First-principles data

monolayer MoSi2N4 on Rh(100) / r²SCAN+rVV10 with HSE06 band edges (remark: this method failed a lab check: a barrier's change between two contacts, against spectra) / electron barrier height 0.432 eV / hole barrier height 1.94 eV
film of bcc K (110) on TiO2 (110) (P42/mnm) / r²SCAN+rVV10 with HSE06 band edges (remark: this method failed a lab check: a barrier's change between two metals on one substrate) / electron barrier height 0.412 eV / hole barrier height 2.96 eV
TiS2/1L-WSSe (Se side down) junction / r²SCAN+rVV10 with HSE06 band edges (remark: this method failed a lab check: a barrier's change between two contacts, against spectra) / electron barrier height 1.97 eV / hole barrier height -0.0380 eV
PtGe2 on CdTe(110) / r²SCAN with HSE06 band edges (remark: this method failed a lab check: a barrier's change between two contacts on one III–V crystal; this method failed a lab check: a barrier's change between two nitrides or other such compounds on Si or Ge) / electron barrier height 0.296 eV / hole barrier height 0.947 eV
film of hexagonal Ti (0001) on tetragonal CuGaS2 (110), coincidence cell 2 / r²SCAN+rVV10 with HSE06 band edges (remark: this method failed a lab check: a barrier's change between two metals on one substrate) / electron barrier height 0.635 eV / hole barrier height 1.55 eV
ZrSi/AlAs (110) interface / r²SCAN with HSE06 band edges (remark: this method failed a lab check: a barrier's change between two contacts on one III–V crystal; this method failed a lab check: a barrier's change between two nitrides or other such compounds on Si or Ge) / electron barrier height 1.05 eV / hole barrier height 0.946 eV
film of anti-ThCr2Si2-type Gd2BiO2 (001) on cubic Li2AgSb (110) / r²SCAN+rVV10 with HSE06 band edges (remark: this method failed a lab check: a barrier's change between two metals on one substrate; 4f levels left out) / electron barrier height 0.942 eV / hole barrier height -0.276 eV
film of hexagonal Mg (10-11) on tetragonal MgSiAs2 (100), coincidence cell 3 / r²SCAN+rVV10 with HSE06 band edges (remark: this method failed a lab check: a barrier's change between two metals on one substrate) / electron barrier height 0.545 eV / hole barrier height 1.21 eV
film of cubic FeNi3 (100) on trigonal GeO2 (10-11) / r²SCAN+rVV10 with HSE06 band edges (remark: this method failed a lab check: a barrier's change between two metals on one substrate) / electron barrier height 1.18 eV / hole barrier height 4.26 eV
film of trigonal ZrTe2 (0001) on cubic GaP (111)B / r²SCAN+rVV10 with HSE06 band edges (remark: this method failed a lab check: a barrier's change between two metals on one substrate) / electron barrier height 1.89 eV / hole barrier height 0.318 eV
film of trigonal Sc2C (0001) on rhombohedral RbLuO2 (0001) / r²SCAN+rVV10 with HSE06 band edges (remark: this method failed a lab check: a barrier's change between two metals on one substrate) / electron barrier height 4.42 eV / hole barrier height 0.750 eV
TaC/AlGaSb2 (110) interface / r²SCAN with HSE06 band edges (remark: this method failed a lab check: a barrier's change between two contacts on one III–V crystal; this method failed a lab check: a barrier's change between two nitrides or other such compounds on Si or Ge) / electron barrier height 0.212 eV / hole barrier height 0.636 eV
film of tetragonal TiAlN2 (110) [rock salt (100)] on hexagonal BeO (10-10) / r²SCAN+rVV10 with HSE06 band edges (remark: this method failed a lab check: a barrier's change between two metals on one substrate) / electron barrier height 3.92 eV / hole barrier height 5.68 eV
film of fcc Ag (111) on orthorhombic Ca2Si (011), coincidence cell 2 / r²SCAN+rVV10 with HSE06 band edges (remark: this method failed a lab check: a barrier's change between two metals on one substrate) / electron barrier height 0.518 eV / hole barrier height 0.159 eV
Bi (0001)/1L-MoSi2N4 junction / r²SCAN+rVV10 with HSE06 band edges (remark: this method failed a lab check: a barrier's change between two contacts, against spectra) / electron barrier height 0.203 eV / hole barrier height 2.17 eV
film of orthorhombic ScSi (001) on tetragonal Ca3BN3 (110) / r²SCAN+rVV10 with HSE06 band edges (remark: this method failed a lab check: a barrier's change between two metals on one substrate) / electron barrier height -0.164 eV / hole barrier height 1.46 eV
film of B2 VTc (110) on pyrochlore Ca2Nb2O7 (110) / r²SCAN+rVV10 with HSE06 band edges (remark: this method failed a lab check: a barrier's change between two metals on one substrate) / electron barrier height 0.613 eV / hole barrier height 2.31 eV
film of cubic CoGa (110) on rock-salt MgO (100) / r²SCAN+rVV10 with HSE06 band edges (remark: this method failed a lab check: a barrier's change between two metals on one substrate) / electron barrier height 3.85 eV / hole barrier height 2.84 eV
film of monoclinic TaSe3 (001) on trigonal CaZn2As2 (0001), coincidence cell 2 / r²SCAN+rVV10 with HSE06 band edges (remark: this method failed a lab check: a barrier's change between two metals on one substrate) / electron barrier height 1.40 eV / hole barrier height -0.191 eV
film of hexagonal C (0001) on orthorhombic BaCO3 (100) / r²SCAN+rVV10 with HSE06 band edges (remark: this method failed a lab check: a barrier's change between two metals on one substrate) / electron barrier height 3.97 eV / hole barrier height 2.30 eV
Pm-3m YMg(110) on R3m InGaZnO4(11-20) / r²SCAN+rVV10 with HSE06 band edges (remark: this method failed a lab check: a barrier's change between two metals on one substrate) / electron barrier height -0.274 eV / hole barrier height 3.26 eV
film of hexagonal Mo2GaC (0001) on chalcopyrite MgGeP2 (110) / r²SCAN+rVV10 with HSE06 band edges (remark: this method failed a lab check: a barrier's change between two metals on one substrate) / electron barrier height 0.686 eV / hole barrier height 1.40 eV
film of C15 MgCu2 (111) on α-AlAsO4 (0001) / r²SCAN+rVV10 with HSE06 band edges (remark: this method failed a lab check: a barrier's change between two metals on one substrate) / electron barrier height 0.782 eV / hole barrier height 5.45 eV
PdBi2/1L-MoSi2N4 junction / r²SCAN+rVV10 with HSE06 band edges (remark: this method failed a lab check: a barrier's change between two contacts, against spectra) / electron barrier height 0.150 eV / hole barrier height 2.23 eV